Simulation summary

## GaB2NAs2 (P3m1), neutral point defect V_B (next to 1 N), 54-atom host supercell
HSE06 results
calculated electronic gap between occupied and empty levels: 0.000 eV

## TiSn3S4Te4 (Cm), neutral S-on-Sn antisite (next to 3 S and 3 Te), 24-atom cell
r2SCAN+SOC results
calculated electronic gap between occupied and empty levels: 0.000 eV

## Cu2SnS2Se (Cm), neutral point defect V_Sn, 36-atom host supercell
SCAN results
calculated electronic gap between occupied and empty levels: 0.000 eV

## pyrite-type PdN2 (Pa-3), Lu substituting for Pd, 1 in 8
HSE06 results
calculated electronic gap between occupied and empty levels: 0.000 eV

## WMo3 (Fm-3m)
SCAN+rVV10 results
calculated electronic gap between occupied and empty levels: 0.000 eV

## Cu2HgSiSeTe3 (Cm)
r2SCAN+D4 results
calculated electronic gap between occupied and empty levels: 0.161 eV

## CaSnBr4 (C2/m), neutral point defect Ca_i, 36-atom host supercell
r2SCAN0 results
calculated electronic gap between occupied and empty levels: 2.556 eV

## Ba2Ca2As2O (I4/mmm), point defect Ge_As, substitution level 1/10
HSE06 results
calculated electronic gap between occupied and empty levels: 0.514 eV
M_tot per cell: 1 μB
maximum local spin moment: 0.437 μB

## CaGe2O5 (P-1), Ag substituting for Ge (site 3 of 3), 1 in 8
PBEsol+D3(BJ) results
calculated electronic gap between occupied and empty levels: 0.109 eV

## SnSiGe2 (Amm2), neutral point defect H_i, 32-atom host supercell
r2SCAN results
calculated electronic gap between occupied and empty levels: 0.000 eV

## Ta3Al2C (P4132), point defect Ge_Ta, substitution level 1/12
HSE06 results
calculated electronic gap between occupied and empty levels: 0.000 eV

## BaCuBi (P63/mmc)
MS-B86bl results
calculated electronic gap between occupied and empty levels: 0.000 eV

## Mo4S2SeTe5 (P3m1)
rev-vdW-DF2 results
calculated electronic gap between occupied and empty levels: 0.000 eV

## β-bismuth orthotantalate, point defect K_Bi (site 2 of 2), substitution level 1/4
RS-DDH+SOC results
calculated electronic gap between occupied and empty levels: 1.873 eV

## Li2AgMnCl6 (P1), neutral point defect Cl_i, 30-atom host supercell
PBEsol results
calculated electronic gap between occupied and empty levels: 0.244 eV

## Cs3PdH5 (P4/mbm), neutral point defect V_H (1-fold site), 36-atom host supercell
PBEsol results
calculated electronic gap between occupied and empty levels: 0.618 eV

## Pb2SnSTe2 (P-3m1), point defect N_S, substitution level 1/4
PBEsol results
calculated electronic gap between occupied and empty levels: 0.000 eV

## NiC2N2S2 (C2/m), neutral point defect N_S, 42-atom host supercell
DD-r2SCANH results
calculated electronic gap between occupied and empty levels: 1.508 eV
M_tot per cell: 11 μB
maximum local spin moment: 1.594 μB

## MnPdO4 (P-1), point defect Cr_Mn, substitution level 1/6
r2SCAN+rVV10 results
calculated electronic gap between occupied and empty levels: 0.179 eV

## LiSbS (P21/m)
HSE06 results
calculated electronic gap between occupied and empty levels: 0.000 eV

## inverse perovskite Ca3SnO, point defect Na_Ca, dopant: Na, 16.7%
r2SCAN+D3(BJ) results
calculated electronic gap between occupied and empty levels: 0.000 eV

## MgAg2SnTe4 (I-42m), point defect In_Mg, substitution level 1/5
r2SCAN results
calculated electronic gap between occupied and empty levels: 0.000 eV

## MgPb2Sn2S5 (R3m), point defect As_S (site 3 of 5), substitution level 1/15
HSE06 results
calculated electronic gap between occupied and empty levels: 0.000 eV

## Rb3NaRu2O8 (P-3m1)
HSE06 results
calculated electronic gap between occupied and empty levels: 2.442 eV
maximum local spin moment: 0.934 μB